Si(111) whose top-layer Si atoms each carry one Cl, etch step (*Si)2SiCl2 + Cl(g) → (*Si)SiCl3 + *Si• (Cl• breaking the Si-Si back bond; once the site has reacted with 1 Cl2), 1.15 nm^2 surface supercell
functional: RPBE//r2SCAN+rVV10
remark: r2SCAN+rVV10 missed its lab check on barriers; an adsorbed atom starts beneath the surface; includes the strain of a crowded layer; semilocal DFT tends to lower or remove radicals' barriers
ΔE‡ relative to the adsorbed state: 0.55 eV

w-aluminium nitride, Ti–C complex (TiAl–CN), charge +1, spin 1/2, about C3v symmetry, nucleus: C with 1 Ti at 1.97 Å and 3 Al at 1.98 Å, part of the defect and with the most spin
functional: r2SCAN on HSE06 geometries
remark: in a test radical the isotropic part was over 25% off the all-electron value
isotropic ¹³C hyperfine coupling constant: 82.9 MHz
dipolar ¹³C hyperfine coupling constant T (A∥ = a_iso + 2T): 57.2 MHz

surface reaction AlH2(Me-amd)(ads) → AlH2(ads) + Me-amd(ads) on Al/Ru-terminated RuAl(110), Me-amd: N,N'-dimethylacetamidinate
functional: r2SCAN+rVV10//rev-vdW-DF2
remark: this method puts whole depositions too far uphill; the slab's lower magnetic state isn't used
reaction energy E_rxn, non-interacting separate adsorbates: 0.95 eV

monoclinic HfO2(001) slab supported on non-crystalline SiO2, Hf atom (bonded to 5 O at 1.94 to 2.21 Å; 2.7 Å from the defect's centre; 1.3 Å into the monoclinic HfO2 from the interface) at interstitial H (charge +1; 0.5 Å into the amorphous SiO2 from the interface) in a stack
functional: HSE06
remark: one small model of the interface
IAO partial charge on Hf in the ground state: 1.64 e

gaseous HNCO, name: isocyanic acid
functional: G0W0@ωB97X-D3(BJ)//ωB97X-D3(BJ)
remark: not checked against measurements
ionisation energy of occupied level 5, counted from the highest, degenerate levels grouped: 20.5 eV
ionisation energy of occupied level 6, counted from the highest, degenerate levels grouped: 29.8 eV
ionisation energy of occupied level 7, counted from the highest, degenerate levels grouped: 34.5 eV

first transition state in the aqueous cleavage of the Zr-N bond of Zr(OH)3-NHZr(OH)3 (a cluster model of the oxidised surface of a nitride of Zr) by H2O2 (keeping its O-O bond), 3 further explicit waters, etchant at 1 mol/L, a path on which the metal first binds the new group; at this point: Zr-O forms
functional: B3LYP-D4/C-PCM
Zr–N_LG distance (LG: leaving group): 2.196 angstrom
imaginary frequency magnitude: 78 1/cm
Zr-O distance (forming bond): 3.192 angstrom
attack angle relative to the bond to the leaving group: 74 deg

F adsorbed on clean Au(100), coverage 23.8 nm⁻², removal of one surface atom as AuF2(g), 1.34 nm^2 surface supercell
functional: r2SCAN+rVV10
remark: not checked against measurements; a rebuilt layer, which a real surface needn't reach; an upper bound
lowest removal energy found among the sites, with any ligands supplied by the surface: 2.54 eV

wurtzite gallium mononitride, Ir on the Ga site (IrGa), charge +1, spin 1/2, about Cs symmetry, nucleus: N with 1 Ir at 1.97 Å and 3 Ga at 1.98 to 1.99 Å, 1.97 Å from the atom with the most spin
functional: r2SCAN on HSE06 geometries
¹⁴N NQCC: 2.56 MHz
local spin population from Voronoi analysis: 0.061 electrons

gallium zinc oxide (amorphous, 5 Ga per 1 Zn), O atom (bonded to 2 Ga and 1 Zn at 1.83 to 1.99 Å), melt-quench model no. 4, without defects
functional: HSE06 on r2SCAN geometries
remark: such values missed their lab check; a learned potential made the glass
¹⁷O quadrupole coupling constant (C_Q): 5.73 MHz

ferroelectric orthorhombic hafnium(IV) oxide, N–Al complex (NO–AlHf), charge +3, spin 1/2, on the O site with 3 Hf at a mean 2.10 Å, about C1 symmetry, nucleus: Hf with 7 O at 2.09 to 2.25 Å, 3.17 Å from the atom with the most spin
functional: HSE06
remark: the electron may be partly the host's own; the isotropic part lacks core polarization
¹⁷⁷Hf A-tensor eigenvalue of smallest magnitude: 11.2 MHz
hafnium-177 hyperfine interaction tensor eigenvalue with the middle absolute value: 11.4 MHz
¹⁷⁷Hf principal hyperfine coupling constant (largest in magnitude): 15.2 MHz

NiAl (Pm-3m), randomly placed Nb atoms on Al sites, 2.8 per 100 lattice sites, or 6% of the Al sites, begun with parallel moments
functional: PBEsol
typical nearest-neighbour Nb–Nb separation: 4.50 angstrom
typical shortest Nb–Al distance for each Nb atom: 2.87 angstrom
typical shortest Nb–Ni distance for each Nb atom: 2.52 angstrom
typical nearest-neighbour Al–Al separation: 2.85 angstrom
typical shortest Al–Ni distance for each Al atom: 2.47 angstrom
typical nearest-neighbour Ni–Ni separation: 2.84 angstrom

Al-terminated Ni2Al3(10-11) under thermal ALD of Ni2Al3 with Ni(EtCp)2 and Al(C2H5)3 pulses in that sequence, doses: 10 Pa for 2 s then 100 Pa for 10 s, with 5 s purges
functional: a mean-field microkinetic model on RPBE//rev-vdW-DF2 (worse than guessing on published processes)
remark: this model missed its lab check; the model has no sink for the precursor's carbon, so any that stays limits growth; the cycles deposit an excess of the co-reactant's metal, with solid C favoured; the co-reactant alone keeps depositing its own metal; not yet steady
net number of Al atoms deposited per unit area per cycle at 400 °C: 41 atoms/nm²
net number of Ni atoms deposited per unit area per cycle at 400 °C: 0.00 atoms/nm²

bare (101) surface of anatase TiO2, C atom (bonded to 3 F and C; one of 2 alike) of intact adsorbed hexafluoroacetylacetone (enol), adsorbed at an areal density of 0.86/nm²
functional: PBEsol ΔSCF on r2SCAN+rVV10 geometries
remark: its lab check passed, but had no case like this; at best metastable, as a reacted form is lower
EB(C 1s) (adsorbate-free surface E_vac = 0, calibrated to one experimental line): 297.31 eV

amorphous oxide with a metal composition of In:Ga:Zn = 2:1:3, Ga atom (bonded to 4 O at 1.83 to 1.94 Å), melt-quench model no. 5, without defects
functional: HSE06 on r2SCAN geometries
remark: such values missed their lab check; a learned potential made the glass
⁷¹Ga quadrupole coupling C_Q (eQV_zz/h): 17.8 MHz

polar orthorhombic (Pca21) HfO2 with Ag on 6.25% of the cation sites and compensating vacancies on 4.69% of the O sites, stress-free, one quasi-random Hf30Ag2O61 cell, uniform polarization reversal with oxygen crossing the cation planes, through Pbcm
functional: PBEsol
remark: not checked against measurements
polarization switching barrier: 175.4 meV per formula unit
relative energy of the reversed state (initial state = 0, dopants not redistributed): 18.1 meV per formula unit
spontaneous polarization Ps (half the switched charge along c): 64.6 μC/cm²

gaseous Ru(OAc), name: (acetato)ruthenium
functional: binary-encounter-Bethe (BEB) theory on G0W0 levels//ωB97X-D3(BJ)
remark: not checked against measurements
electron-impact TICS at 8 eV: 0.0304 Å²
electron-impact TICS at 10 eV: 0.568 Å²
electron-impact TICS at 12 eV: 1.63 Å²
electron-impact TICS at 15 eV: 3.47 Å²
electron-impact TICS at 20 eV: 6.74 Å²
electron-impact TICS at 30 eV: 11.1 Å²